First-principles data

At the transition-state theory on optB88-vdW//r2SCAN+rVV10 level, the reaction [C4H9S]* + Ru(dmbd)(CO)3 → [C4H9S]Ru(dmbd)(CO)2* + CO (Ru(dmbd)(CO)3 = tricarbonyl(2,3-dimethylbutadiene)ruthenium) at a full inhibitor layer of butanethiol (bound by BuSH → C4H9S* + ½ H2; 5.6 per nm²) on pristine TiN(100) (1.78 nm² cell, gas at 10 Pa) (remark: not checked against measurements; from a constrained structure, not a true saddle; its electronic state is in doubt; the final products' energy is unknown; the reference layer relaxed to a lower form; with estimated vibrations) shows a log10 of the net rate per site in s⁻¹ at 150 °C, ignoring competing reactions of -58.8, a log10 of the net rate per site in s⁻¹ at 250 °C, ignoring competing reactions of -48.2 and a log10 of the net rate per site in s⁻¹ at 350 °C, ignoring competing reactions of -41.0. According to r2SCAN+rVV10, wurtzite AlN alloyed with La at 25% of cation sites, with La filling contiguous (0001) planes in turn (stress-free, Al36La12N48 cell, lowest unconstrained path found for polarization reversal in 48 formula units) (remark: not checked against measurements; the path passes a structure below both polar states) has a polarisation switching barrier of 67.8 meV per formula unit. At the r2SCAN with a full core hole level, an O atom (neighbours In at 2.13 Å (which has 5 O), In at 2.15 Å (6 O), In at 2.51 Å (6 O), In at 2.54 Å (6 O); 1.97 Å from the defect) at an O vacancy (charge +2; the missing O was bonded to 4 In; nearest metals In at 2.0 Å, In at 2.4 Å, In at 2.5 Å, In at 2.7 Å and In at 3.2 Å) in amorphous In2O3 (a-In2O3) (remark: such values missed their lab check; a learned potential made the glass; includes a lasting rearrangement of the glass) shows an O K-edge NEXAFS onset shift referenced to the same atom without the defect of -0.03 eV and a centre-of-gravity shift of the O K-edge absorption spectrum with respect to the same atom in the defect-free cell of -0.52 eV. At the DFT (PBEsol) level, monoclinic HfO2 (P21/c) alloyed with Ce at 6.25% of the metal sites (clamped to the polar phase's (001) plane at -1% biaxial strain, in its own lowest orientation, one quasi-random Hf30Ce2O64 cell) (remark: not checked against measurements) shows a calculated bandgap energy (counting any defect levels) of 2.30 eV. At the r2SCAN-D4//ωB97X-D3(BJ) level, gaseous CoCp(CO)(NH3) (name: ammine(carbonyl)(cyclopentadienyl)cobalt) (remark: a ground state's spin is unsure) shows a triplet-to-singlet electronic energy change of -0.19 eV. According to HSE06 hybrid DFT, the F(O) defect in sinoite (Si2ON2) (remark: the carriers may be the host's own; a charge may not be stable; a further charge may be stable; this method missed its lab check) has a lowest stable defect charge state of -1 e. According to ωB97M-V/SMD//B3LYP-D4 with 12 explicit outer waters and a learned potential's vibrations, the aqueous conversion of [Sr(SO4)(H2O)7] (capped square antiprismatic, singlet, ligand bound by 2 sulfuryl O) to [Sr(SO4)(H2O)6] (dodecahedral, singlet, ligand bound by 2 sulfuryl O) (balanced by liquid water; ligand, in any protonation state: sulfate) (remark: not checked against measurements; unsure by about 10 kJ/mol) has a ΔG°(25 °C) of 28.0 kJ/mol. According to HSE06 (relaxed in HSE06), the Cl dopant at the O site of amorphous Ga-Zn-O with cation ratio Ga:Zn = 1:5 (at an O site originally bonded to Ga at 1.80 Å, Ga at 1.82 Å, Zn at 1.96 Å) (remark: a learned potential made the glass; not checked against measurements; one site in one model; the ion has left its site, so it's more like an interstitial near a neutral vacancy; includes a lasting rearrangement of the glass) has a (1+/1-) transition level below the conduction band of 0.19 eV. At the scalar-relativistic ωB97M-V level, a single gas-phase pair of neutral W and Tl atoms (lowest electronic state found, relative to the separate atoms) (remark: not checked against measurements; lacks spin-orbit coupling, which matters here) shows an interaction potential at an internuclear distance of 1.2 Å of 140.8 eV, an interaction potential at an internuclear distance of 1.3 Å of 93.40 eV, an interaction potential at an internuclear distance of 1.4 Å of 62.53 eV, an interaction potential at an internuclear distance of 1.5 Å of 41.74 eV, an interaction potential at an internuclear distance of 1.6 Å of 27.73 eV and an interaction potential at an internuclear distance of 1.8 Å of 12.03 eV. According to DFT-LDA, wurtzite AlN with Sc on 8.33% of the cation sites (stress-free, one quasi-random Al44Sc4N48 cell, lowest unconstrained path found for polarization reversal in 48 formula units) (remark: not checked against measurements) has a polarisation switching barrier of 84.2 meV per formula unit. According to rev-vdW-DF2//r2SCAN+rVV10, bare Ru(10-10) following oxygen adsorption, 4.4 × 10¹⁴ cm⁻² O added (0.92 nm² cell) (remark: r2SCAN+rVV10 missed its lab check on level shifts; r2SCAN+rVV10's magnetism here may be an artefact) has a work function (WF) of 5.56 eV and a Φ(modified) − Φ(unmodified) of 0.55 eV. At the ωB97M-V/SMD//B3LYP-D4 level, the aqueous cleavage of the Si-N bond of Si(OH)3-N(SiH3)2 (a cluster model of silicon nitride) by NH2OH (by its O) (3 further explicit waters, etchant at 1 mol/L, associative path) (remark: this method missed its lab check; in ωB97M-V/SMD it lies below a neighboring minimum, so is no barrier from that side) shows a Gibbs energy ΔG of the Si–N bond-breaking transition state TS3 at 25 °C referenced to infinitely separated reactants of 54.7 kJ/mol.